Simulation summary

Ba2TiOF6 in Cc, No. 9
functional: r²SCAN
remark: signs depend on the cell's orientation
ionic Pockels tensor component r33^ion: 12.0 pm/V
ionic Pockels tensor component r11^ion: -7.88 pm/V
ionic Pockels tensor component r31^ion: -7.69 pm/V
ionic Pockels tensor component r51^ion: 6.93 pm/V
ionic Pockels tensor component r53^ion: -5.72 pm/V
ionic Pockels tensor component r13^ion: 4.43 pm/V

Mg3HgSe4 in P-43m, holes
functional: HSE06 + SOC
S (300 K, doping 1e+18 cm⁻³): 572 uV/K
S (300 K, doping 1e+19 cm⁻³): 375 uV/K
S (300 K, doping 1e+20 cm⁻³): 189 uV/K
S (300 K, doping 1e+21 cm⁻³): 68 uV/K

wurtz-stannite Cu2CdSiSe4
functional: r²SCAN
remark: without LO-TO splitting
highest Γ-point phonon frequency: 412 cm-1

samarium oxybromide in P4/nmm, No. 129
functional: r2SCAN+rVV10
maximum phonon frequency: 592 cm-1
highest long-wavelength LO phonon frequency ω_LO: 573 cm-1
average phonon frequency: 228 cm-1
Debye temperature from the first moment of the phonon density of states: 437 K
widest phononic band gap: 134 cm-1
zero-point energy: 42.4 meV per atom

Zn3(AsO4)2 in P21/c, holes
functional: HSE06 + SOC
maximum power factor per unit relaxation time (PF/τ) at 300 K: 6.8 ×10¹⁰ W/(m K² s)
maximum power factor per unit relaxation time (PF/τ) at 600 K: 12 ×10¹⁰ W/(m K² s)
maximum power factor per unit relaxation time (PF/τ) at 900 K: 13 ×10¹⁰ W/(m K² s)

2H-niobium diselenide
functional: r2SCAN+rVV10
S11 + S12 at 0 K: 5.19 1/TPa
elastic compliance constant s13 at T = 0 K: -0.98 1/TPa
elastic compliance constant s33 at T = 0 K: 22.4 1/TPa

CrI3 in R-3, at 300 K
functional: r2SCAN+U+rVV10
force from third-order IFCs as % of that from second-order IFCs at classical thermal displacements: 18
percentage share of four-phonon interactions in the scattering of heat-conducting phonons: 8
tunnelling contribution as a percentage of thermal conductivity: 2

SrVO3Cl in Pnma, at 300 K
functional: r²SCAN
upper cut-off frequency enclosing 50% of the integrated spectral thermal conductivity κ(ω) for 100 nm grains: 122 cm-1
upper cut-off frequency enclosing 90% of the integrated spectral thermal conductivity κ(ω) for 100 nm grains: 477 cm-1

Sr2YSbO6 in P21/c, No. 14, temperature: 600 K
functional: r²SCAN
κ_L along a: 1.9 W/mK
lattice thermal conductivity along the b axis: 1.8 W/mK
κ_ph ∥ c: 1.9 W/mK

SrV4O10 in P-1, No. 2
functional: r2SCAN+U and HSE06
static dielectric constant ε_0: 12.3

Be2Si2As3P in C2, No. 5, positive charge carriers (holes)
functional: r2SCAN + SOC
maximum power factor per unit relaxation time (PF/τ) at 300 K: 11 ×10¹⁰ W/(m K² s)
maximum power factor per unit relaxation time (PF/τ) at 600 K: 37 ×10¹⁰ W/(m K² s)
maximum power factor per unit relaxation time (PF/τ) at 900 K: 71 ×10¹⁰ W/(m K² s)

K3CeY2Se6 in C2/m, No. 12, temperature: 600 K
functional: r2SCAN+rVV10
phonon thermal conductivity (κ_ph): 1.8 W/mK
lattice thermal conductivity κ_pure of isotopically pure material: 1.8 W/mK
lattice contribution to the thermal conductivity with 100 nm grains: 1.5 W/mK
lattice thermal diffusivity α_L: 1.3 mm²/s
isochoric heat capacity Cv: 1.40 MJ/(m³ K)
heat-capacity-weighted anharmonic phonon linewidth as a percentage of frequency: 2.7